Computed values

Q: What does r2SCAN give for interstitial Ru in B-Nb2O5 (C2/c)?
A: The shortest Ru–O bond length, q = +6 is 1.80 Å, the shortest Ru–O bond length, q = +5 is 1.89 Å, the shortest Ru–O bond length, q = +4 is 1.92 Å, the shortest Ru–O bond length, q = +3 is 1.96 Å and the shortest Ru–O bond length, q = +2 is 2.02 Å.

Q: What does r²SCAN+rVV10 give for HCl adsorbed on fluorinated rutile GeO2(110), with 5.6 terminal F and 5.6 bridging F per nm² (coverage 0.93 per nm², intact)?
A: The Q_Bader(adsorbate), net is 0.02 e and the change in vacuum level on adsorption is 0.17 eV.

Q: What does rev-vdW-DF2 give for BHF2/Mo(110)?
A: The shortest adsorbate-to-substrate F–Mo bond distance is 2.41 Å, the shortest adsorbate-to-substrate B–Mo bond distance is 2.29 Å, the shortest adsorbate-to-substrate H–Mo bond distance is 1.91 Å, the length of the F–B bond in the adsorbed state is 1.41 Å and the length of the B–H bond in the adsorbed state is 1.32 Å.

Task: estimate the r²SCAN+rVV10 result for the reaction Si2H6(g) → SiH3* + SiH3* (dissociative adsorption; the two halves go to facing atoms of two dimer rows) at whichever two nearby dimer atoms give the lowest path (bare Si and bare Si) on clean Si(001)-(2×1) under −3.0% biaxial strain (2.22 nm² supercell) (remark: not checked against measurements; a state with two lone dangling bonds may have a lower, spin-polarized form).
Answer: E(product) − E(separated reactants) -2.07 eV

Task: estimate the PBE0-D3(BJ) result for the gas-phase reaction PH2(SH) → PH2 + SH.
Answer: P-S bond distance to the departing ligand in the reactant complex 2.118 Å, total Mayer-Wiberg bond order to the leaving ligand 1.02, relaxed force constant of the bond that breaks 235 N/m, total Bader charge of the departing ligand in the reactant complex -0.36 e and De (frozen fragment geometries) 293 kJ mol⁻¹

Q: What does r²SCAN+rVV10//rev-vdW-DF2 give for the reaction Rh(CH3)F5* → RhF5* + CH3* on Al/Rh-terminated RhAl(110) (remark: this method puts whole depositions too far uphill)?
A: The reaction energy with each species adsorbed separately is -1.49 eV.

Task: estimate the rev-vdW-DF2 result for the reaction Rh(Cp)* + O* → Rh(cyclo[CCHCHCHCH])* + OH* on Rh(111) (remark: this method puts whole depositions too far uphill).
Answer: reaction energy with each species adsorbed separately 0.21 eV

Q: What does rev-vdW-DF2 give for a cluster of 2 Ni atoms on the bare GaN(10-10) surface (most favorable adsorption geometry found, cluster unreacted with the surface) (remark: the same calculation in r2SCAN+rVV10 missed its lab check)?
A: The cluster binding energy per atom vs. separated adatoms on the surface (positive = bound) is 0.47 eV, the detachment energy of one atom to an isolated adatom is 0.94 eV and the E_form per atom (vs. bulk metal) is 1.38 eV.

Q: What does LAK on r²SCAN geometries give for an O atom (bonded to 2 In and 1 Ga; 3.16 Å from the defect) at an O vacancy holding one H (charge -1; as H on metal; the missing O was bonded to 1 In and 2 Ga; nearest metals Ga at 2.0 Å, In at 2.1 Å, Ga at 2.2 Å, Ga at 2.6 Å and Ga at 3.4 Å) in amorphous indium gallium zinc oxide with an atomic ratio of In:Ga:Zn = 2:3:1 (remark: such values missed their lab check; a learned potential made the glass; it may ionize in a larger cell; metals trap two of the electrons, and in HSE06 such forms are almost never as stable as charge +1)?
A: The oxygen-17 quadrupolar coupling C_Q is 4.34 MHz.

Task: estimate the CCSD(T)//ωB97X-D3(BJ) result for the gas-phase reaction of Pt(CH3)2 with SiH2Cl2 giving the oxidative-addition product Pt(SiH2Cl)(CH3)2Cl (remark: the same calculation in ωB97M-V missed its lab check on transition metals' reaction enthalpies).
Answer: enthalpy change from reactants to products at 298 K -87.3 kJ mol⁻¹

Task: estimate the optB88-vdW//rev-vdW-DF2 result for SiHOH* → SiOH* + H* on the Mo/Si-terminated (110) surface of tetragonal MoSi2 (remark: not checked against measurements).
Answer: reaction energy with each species adsorbed separately 0.14 eV

Q: What does scalar-relativistic Hartree-Fock give for an isolated pair of neutral Ag and Hf atoms (lowest electronic state found, relative to the separate atoms) (remark: not checked against measurements)?
A: The interaction energy at a separation of 0.9 Å is 393.1 eV and the interaction energy at a separation of 1 Å is 240.7 eV.

Task: estimate the harmonic transition-state theory on RPBE//rev-vdW-DF2 result for AlH(CH3)2Cl* + Ti(CH3)Cl2* -> Al(CH3)2Cl* + TiH(CH3)Cl2* on γ-TiAl(110) with Al termination (remark: a bond is so stretched that an adsorbate may be little more than its pieces; may include the slab's own magnetism; the saddle is only one stage's, and another may be higher; the barrier may be far too high, as the path may not begin at the reactant's lowest pose; the path may not begin at the reactant's pose; DFT didn't follow the whole path).
Answer: lg(kf/s⁻¹) at 200 °C, site-normalised, unit coverages 5.3, lg(kf/s⁻¹) at 300 °C, site-normalised, unit coverages 6.4 and lg(kf/s⁻¹) at 400 °C, site-normalised, unit coverages 7.3

Task: estimate the transition-state theory on ωB97M-V//r²SCAN+rVV10 result for the reaction O-H* + Ir(MeCp)(chd) → O-Ir(chd)* + MeCpH (first ligand exchange; chd = 1,3-cyclohexadiene) on silanol-terminated SiO2(101) in the α-cristobalite structure, αOH = 4.9 OH/nm² (single silanols only) (1.63 nm² supercell) (remark: r2SCAN+rVV10 missed its lab check on barriers; the products lie above the transition state).
Answer: log10 k (s⁻¹) for barrier crossing from the adsorbed state, 100 °C -11.0, log10 k (s⁻¹) for barrier crossing from the adsorbed state, 200 °C -6.1, log10 k (s⁻¹) for barrier crossing from the adsorbed state, 300 °C -2.9 and log10 k (s⁻¹) for barrier crossing from the adsorbed state, 400 °C -0.7

Task: estimate the transition-state theory on HSE06-D3(BJ)//r²SCAN+rVV10 result for aniline adsorbed on hydroxylated m-ZrO2(-111) with 4.5 × 10¹⁴ bridging OH/cm² (1.33 nm² periodic slab, gas held at 10 Pa) (remark: not checked against measurements; includes a rearrangement of the surface).
Answer: log10(θ) at adsorption-desorption equilibrium for the intact molecule, 250 °C, reactions ignored 0.0

Q: What does ωB97M(2)//PBE0-D3(BJ) give for the gas-phase reaction SiF3(SH) → SiF3 + SH (remark: not checked against measurements)?
A: The bond dissociation enthalpy, ΔH_298 is 405.3 kJ mol⁻¹.

Task: estimate the HISS result for P-site Si (Si_P) in zinc-blende InP (No. 216) (overall spin moment 1 μB when the defect charge is 0, 0 μB when it is -1) (remark: such barriers missed their lab check, and real ones can be far lower).
Answer: classical electron-capture energy barrier from the crossing of the configuration-coordinate curves, initial charge 0 0.66 eV

Task: estimate the PBE0-D3(BJ) result for gaseous GaF3(NCMe) (NCMe: acetonitrile).
Answer: distance from the central Ga to the ligand F atom 1.742 Å, distance from the central Ga to the ligand N atom 2.044 Å, intrinsic atomic orbital (IAO) charge of the central Ga atom 1.47 e and QTAIM charge on the central Ga 2.09 e

Q: What does r²SCAN+rVV10 give for the reaction O-H* + HfCl4 → O-HfCl3* + HCl at a full inhibitor layer of pyrrole (bound by pyrrole + OH* → C4H4N* + H2O; 3.3 per nm²), less one molecule per cell, on OH-terminated amorphous HfO2 (6.7 OH nm⁻²) (surface cell area 1.19 nm²) (remark: one patch of a glass that a learned potential made)?
A: The d(H–Cl) of the reacting pair at the TS is 1.35 Å, the d(Hf–O) of the reacting pair at the TS is 1.95 Å, the d(O–H) of the reacting pair at the TS is 1.64 Å and the d(Hf–Cl) of the reacting pair at the TS is 2.88 Å.

Q: What does HSE06 give for an O vacancy holding one H (charge 0; as H on metal; the missing O was bonded to 1 In, 1 Ga and 1 Zn; nearest metals Ga at 1.8 Å, Zn at 1.9 Å, In at 2.7 Å, Zn at 3.0 Å and Zn at 3.3 Å) in amorphous indium gallium zinc oxide with an atomic ratio of In:Ga:Zn = 2:1:2 (remark: not checked against measurements; a learned potential made the glass; it may ionize in a larger cell)?
A: The energy relative to the average of the states with one more and one fewer electron (positive means this form is never stable) is 0.63 eV.

Q: What does r2SCAN give for fcc Cu Σ9 (221)[1-10] symmetrical tilt grain boundary with Si impurity (X_Cu substitutional at the GB, distance to GB plane 2.2 Å, one X atom per 0.77 nm²) (remark: this method missed its lab check)?
A: The solute segregation energy, referenced to a substitutional site in bulk Cu (negative values favour segregation) is -0.06 eV.

Q: What does PBEsol give for KAg2 (No. 194) (at the r2SCAN equilibrium geometry)?
A: The Sharvin conductance per unit area through the (0001) plane is 0.305 ×10¹⁵ S/m², the Sharvin conductance per unit area through the (10-10) plane is 0.347 ×10¹⁵ S/m², the Sharvin conductance per unit area through the (11-20) plane is 0.359 ×10¹⁵ S/m² and the Sharvin conductance per unit area through the (10-11) plane is 0.384 ×10¹⁵ S/m².

Q: What does G0W0@r²SCAN + r²SCAN relaxation energies give for Fe at an interstitial site (Fe_i) in sinoite (Si2ON2) (remark: a lower state may be missing; less sure for a partly filled d or f shell; an unsure finite-size correction; the host's gap may be too narrow; not converged with the cell's size; not checked against measurements)?
A: The ε(−2/−3) − Ev is 6.67 eV.

Q: What does r2SCAN give for a freestanding 0.57-nm-diameter nanowire oriented along the [100] direction of WSi2 (No. 139) (6 atoms per unit cell, composition W2Si4, T = 300 K, transport along the wire axis) (remark: not checked against measurements; partly reconstructed from the ideal cut)?
A: The ballistic Landauer conductance at μ − EF = -0.2 eV is 3.02 G₀, the ballistic Landauer conductance at μ − EF = -0.1 eV is 2.43 G₀, the ballistic Landauer conductance at μ − EF = +0.1 eV is 1.24 G₀ and the ballistic Landauer conductance at μ − EF = +0.2 eV is 3.25 G₀.